- Sr4LaMn5O13 [P2/m]: r²SCAN+U formation energy -2.7 eV/atom